First-principles data

Crystal & Space group & Case & Method & Remark & Result & experiment \\
\hline
Sc-Ru-Pt compound Sc3RuPt2 & - & (10-10) thin film, about 12 Å thick ({211} on the underlying cubic axes), with Ir for the outermost Pt & r²SCAN & doubtful & density of states within about 0.2 eV of the Fermi energy 0.590 states/eV per atom & - \\
θ-aluminum(III) oxide & C2/m & Ge_Al (6-fold site), 1 in 12 & B3LYP & - & calculated largest eigenvalue gap in the neighborhood of the Fermi level 3.288 eV; calculated energy gap between occupied and unoccupied states 1.651 eV; cell spin magnetic moment 1 μB; maximum local spin moment 0.384 μB & undoped Al2O3 (θ, C2/m): band gap 7.4 eV \\
lanthanum palladium telluride LaPd6Te2 & I4mm & (100) surface, 8.2 Å film & HSE06 & - & density of states within about 0.2 eV of the Fermi energy 0.432 states/eV per atom & - \\
Y2Mo2Ge2C & - & (100) thin film, about 9 Å thick (on the ordered crystal's own axes), with W for the outermost Mo & HSE06 & - & density of states within about 0.2 eV of the Fermi energy 0.393 states/eV per atom & - \\
zirconium nickel silicide ZrNi2Si2 & I4/mmm & Ir_Ni, 1 in 10 & BEEF-vdW & doubtful: it includes the strain energy of another functional's geometry & substitution energy E_sub -0.1 eV & - \\
ordered Sn0.5Ge0.5 & R3m & - & HISS & - & density of states within about 0.4 eV of the Fermi energy 0.028 states/eV per atom & - \\
Cr-Mn-Rh compound Cr5MnRh6 & Cmmm & (010) surface, 5.6 Å film & PBEsol & not the ground state; doubtful & net magnetic moment μ 1.1 μB per atom & - \\
HfZrGe2As2 & P4mm & Zr_Hf^{0}, 24-atom cell, from the pure elements & LDA & doubtful: it includes the strain energy of another functional's geometry & energy of formation -0.3 eV & - \\
Pt-Zn compound Pt8Zn3 & C2/m & - & PET-OMAD-S (machine-learned potential) & - & enthalpy of formation -0.3 eV per atom & - \\
Sb6S4Te5 & Cm & 2D slab, 2 layers & mBEEF & doubtful & ionisation energy 5.2 eV & - \\
Pd-Ag compound Pd3Ag8 & C2/m & - & PBEsol & - & atomic volume 16 Å³/atom & - \\
Cu-Sn compound CuSn2 & Fm-3m & - & PET-OMat-S (machine-learned potential) & - & enthalpy of formation 0.0 eV per atom & - \\